Calculated properties

r²SCAN predicts that the Sr-Pd-Hg compound SrPd$_9$Hg$_2$ (I4/mmm, #139) has an elastic shear modulus of 28 GPa and a Young's modulus E of 78 GPa.
r²SCAN+rVV10 predicts that Rb$_3$TaSe$_4$ (rubidium tantalum selenide) (Pmn2$_1$, #31) has a K$_0$ of 15 GPa.
r²SCAN+rVV10 gives Al$_3$Cu$_2$Li$_3$Se$_6$I$_2$ (I$\bar{4}$3m, #217) a net magnetic moment μ of 0.0 μ_B/atom.
r²SCAN gives the Ir$_2$Rh$_2$Si$_3$As(100) surface (P2$_1$/c, #14) a molecular H$_2$O adsorption energy (DFT, r2SCAN) of -0.28 eV.
GW (G₀W₀@r²SCAN) predicts that ordered Mg$_{0.8}$Cd$_{0.2}$Te (I$\bar{4}$, #82) (start: r²SCAN) has a computed energy gap of 3.8 eV.
r²SCAN gives RbKBa5Nb8O26 (P4/mmm) an area-averaged γ of the equilibrium crystal shape (ECS) of 0.30 J/m², a Wulff area fraction of the main facet family of 77 %, an equilibrium morphology flatness of 6.02, an elongation of the Wulff shape of 1, a sphericity of the Wulff shape of 0.56 and an energy of formation for a particle 5 nanometres in size of -2.967 eV per atom.
r²SCAN predicts that Cs$_{16}$K$_2$Ti$_4$O$_{17}$ (cesium potassium titanium oxide) (P$\bar{1}$, #2) has a volume per atom of 25 Å³ per atom.
r²SCAN predicts that ScNb3C3 (Pm-3m) has a crystal density of 6.65 g/cm3, a cohesive energy per atom of 7.09 eV per atom and a D(E$_F$) of 0.931 per eV per atom.
r²SCAN gives Sr$_2$NiO$_4$ (strontium nickel oxide) (Pbam, #55) a heat of formation of -2.0 eV per atom.
r²SCAN predicts that Hf$_8$PdSb$_4$Te$_8$ (R$\bar{3}$m, #166) has a crystal density of 8.85 g/cm3, a decomposition energy ΔE$_d$ (compound minus competing phases) of 124 meV atom⁻¹, a cohesive energy per atom of 4.70 eV per atom and a D(E$_F$) of 0.36 per eV per atom.
r²SCAN gives Ni$_{16}$TlGe$_{15}$ (nickel thallium germanide) (Pm, #6) a volume per atom of 14 Å³ per atom.
HSE06 gives Ca$_3$Mg$_{21}$Mn$_4$O$_{32}$ (calcium magnesium manganese oxide) (Cmmm, #65) a heat of formation of -2.6 eV per atom.
r²SCAN+rVV10, against HSE06's band edges predicts that a hydrogen interstitial in Mo$_2$SiSe$_2$S$_4$ (P2$_1$/c, #14) has a donor transition level below the conduction band minimum of 0.33 eV, an acceptor CTL w.r.t. VBM of 1.22 eV, an ionisation energy of the defect's deepest level with respect to the closer band edge of 0.33 eV and a formation energy of interstitial H⁺ with the Fermi level at the valence band maximum of 0.95 eV.
r²SCAN predicts that the Zr$_8$Hf$_4$C$_8$S$_5$(0001) surface (R3m, #160) has a WF of 6.7 eV.
r²SCAN+D4 gives Li$_4$(C$_6$H$_4$BO$_3$)(C$_6$H$_4$O$_3$N)$_3$·4H$_2$O (P1, #1) a net magnetic moment μ of 0.0 μ_B/atom.
r²SCAN gives a (22$\bar{3}$) slab of Sc$_6$Ta$_2$C$_7$ (scandium tantalum carbide) (C2/m, #12) a WF of 3.9 eV.